gas-phase reaction Mo(cyclo[CH2CHCHCHCHCHCH])(CO)2 + HOSiH2OSiH2OH → MoH(cyclo[CH2CHCHCHCHCHCH])(OSiH2OSiH2OH)(CO)2, second reactant: a molecular model of a pair of neighbouring silanols; surface modeled: silica
functional: ωB97M-V//ωB97X-D3(BJ)
remark: not checked against measurements; a proton relay through the neighboring OH wasn't searched, and can be far lower
ΔH‡(298 K) relative to separated reactants on the singlet surface: -11.2 kJ/mol

amorphous In-Ga-Zn-O (In:Ga:Zn = 3:1:1), O atom (bonded to 2 In, 1 Ga and 1 Zn at 1.84 to 2.32 Å), defect-free, melt-quenched sample 3
functional: LAK on r2SCAN geometries
remark: such values missed their lab check; a learned potential made the glass
C_Q (e²qQ/h) of ¹⁷O: -2.64 MHz

rearranged hydroxylated (OH-terminated) hexagonal La2O3(0001) surface at an adsorbed HF coverage of 5.0 nm⁻², removal of one surface atom as H2O(g), in-plane supercell area: 1.20 nm2
functional: HSE06//r2SCAN+rVV10
remark: not checked against measurements; a rebuilt layer, which a real surface needn't reach; an upper bound
removal energy at the easiest site found, with any ligands taken from the surface: 1.16 eV

La-doped wurtzite AlN with La on 16.7% of cation sites, filling adjacent (0001) planes one after another, fully relaxed Al40La8N48 supercell, single-domain
functional: DFT (LDA)
remark: not checked against measurements
stress-form piezoelectric constant (e33): 1.62 C/m2
stress-form piezoelectric constant (e31): -0.53 C/m2
stress-form piezoelectric constant (e15): -0.72 C/m2
e31,eff of a substrate-clamped thin film: -1.17 C/m2

wurtzite-phase ZnO(0001) hydroxylated to a coverage of 5.6 bridge-bonded OH per nm², inhibitor layer of (dimethylamino)trimethylsilane (bound by SiMe3(NMe2) + H* → SiC3H9* + C2H7N), 1.44 nm² periodic slab model
functional: r2SCAN+rVV10
remark: this method missed its lab check on layers' densities and losses; this layer may not form
reaction energy per additional molecule on increasing the coverage from 0 to 0.7 nm⁻²: -1.04 eV
reaction energy per additional molecule on increasing the coverage from 0.7 to 1.4 nm⁻²: -1.09 eV
reaction energy per additional molecule on increasing the coverage from 1.4 to 2.1 nm⁻²: -1.17 eV
reaction energy per additional molecule on increasing the coverage from 2.1 to 2.8 nm⁻²: -1.23 eV
reaction energy per additional molecule on increasing the coverage from 2.8 to 3.5 nm⁻²: 0.61 eV

vanadium disilicide (VSi2) (P6_222), unsupported (0001) film with a thickness of 0.21 nm, made, 1-atom-thick layer
functional: RPBE on rescaled r2SCAN geometries
maximum magnetic moment per atomic site: 2.54 Bohr magnetons
lowest site magnetic moment (largest moment taken as positive): -0.01 Bohr magnetons
signed sum of atomic magnetic moments in the 3-atom cell: 2.52 Bohr magnetons

gas-phase reaction Mn(iPr-amd)2 → Mn(iPr-amd) + iPr-amd, iPr-amd: N,N'-diisopropylacetamidinato
functional: r2SCAN-D4//PBE0-D3(BJ)
remark: not checked against measurements
DH_298 (bond dissociation enthalpy): 372.6 kJ/mol

one NH3 molecule on free-standing monolayer h-BN with a four-atom hole (one N and its three neighbours) whose 6 rim atoms are replaced by O, at the transition state for passing through
functional: r2SCAN+rVV10
frozen-sheet ν̃_harm of the highest guest mode: 3758 cm^-1
2nd highest harmonic wavenumber of the guest with the sheet frozen: 3739 cm^-1
harmonic frequency of the adsorbate's 3rd highest mode (substrate held fixed): 3610 cm^-1
guest harmonic frequency ω (4th highest mode, fixed sheet): 1677 cm^-1
guest harmonic frequency ω (5th highest mode, fixed sheet): 1673 cm^-1
guest harmonic frequency ω (6th highest mode, fixed sheet): 979 cm^-1

wurtzite Ga0.75Sc0.25N with B on 4.17% of the cation sites, stress-free, one quasi-random Ga34Sc12B2N48 cell, uniform polarization reversal through the layered hexagonal structure
functional: DFT-r2SCAN
remark: the same calculation in r2SCAN+rVV10 missed its lab check; real films switch at far lower fields
theoretical intrinsic coercivity from the steepest slope of the polarization-reversal path, forward: 22.8 MV/cm
backward intrinsic coercive field (maximum-slope estimate from the switching path): 23.0 MV/cm

bare Co(0001), surface Co atom (bonded to H and 9 Co, and to 2 B of the adsorbate; level with the adsorbate-free surface's top heavy atom) beside reacted B2H6 (split into B2H5 (on Co) and H (on Co)), coverage 1.19 per nm²
functional: PBEsol ΔSCF on r2SCAN+rVV10 geometries
remark: its lab check passed, but had no case like this; other products may be lower; about the mean of a spin-split line
XPS chemical shift of Co 2p3/2 from the substrate component: 0.06 eV

amorphous In-Ga-Zn-O (In:Ga:Zn = 4:1:1), O atom (bonded to 3 In and 1 Zn; to 2 In and 1 Zn without the defect; 3.24 Å from the defect) at interstitial H (charge +1; as a hydroxyl; nearest metals Zn at 2.3 Å, In at 2.6 Å, Ga at 2.7 Å, In at 2.7 Å and In at 2.9 Å)
functional: HSE06 on r2SCAN geometries
remark: such values missed their lab check; a learned potential made the glass; includes a lasting rearrangement of the glass
C_Q (e²qQ/h) of ¹⁷O: 1.68 MHz

aluminum at the coincidence-lattice interface between the (110) face of Mo and the (001) face of TiN, most stable interstitial configuration, interfacial area of 0.84 nm² per solute, 12:10 surface-cell matching, rotated 26.2°, strains of -1.9% and -4.1% applied to TiN
functional: DFT-r2SCAN
remark: not checked against measurements; an idealized interface, with no sites tried inside the TiN
ΔE_seg (bulk Mo substitutional reference, negative = exothermic segregation): 0.08 eV